Calculated properties

Formula, Symmetry, Case, Method, Work function [eV]
(-111)-oriented Ni7PdSi8 surface, "P-1, triclinic", no spin, r²SCAN, 4.60
(11-20)-oriented ScHf surface, "P-6m2, hexagonal", -, r²SCAN, 3.19
(110)-oriented TaFeAs surface, "Pnma, orthorhombic", -, r²SCAN, 4.68
(012)-oriented Sc7Al3 surface, "Immm, orthorhombic", -, GGA-PBEsol, 3.49
(210)-oriented A15 Mo3Al surface, -, -, r²SCAN, 4.41
(151)-oriented Ni4Si surface, "Cmmm, orthorhombic", -, r²SCAN, 5.00
ScNi2Al, Fm-3m, "(210) surface, no spin", GGA-PBEsol, 3.82
(012)-oriented TiVW2 surface, "Immm, orthorhombic", -, r²SCAN, 3.75
(11-22)-oriented Hf5Al3C surface, "P63/mcm, hexagonal", -, r²SCAN, 3.79
Nd4Rh2Hg5, P2/m, (001) surface, r²SCAN, 3.40
Pd2TiIn, Fm-3m, (211) surface, r²SCAN, 4.15
Ag5Al3, C2/m, (31-1) surface, r²SCAN, 4.54
(111)-oriented Fe8Co2Si surface, "C2/m, monoclinic", -, r²SCAN, 4.06
(102)-oriented Li2LaAu surface, "Pmmn, orthorhombic", -, r²SCAN, 3.06
(12-38)-oriented TiW7 surface, "R-3m, rhombohedral", -, r2SCAN+rVV10, 4.27
BaAuSn, Imm2, (110) surface, r2SCAN+rVV10, 2.61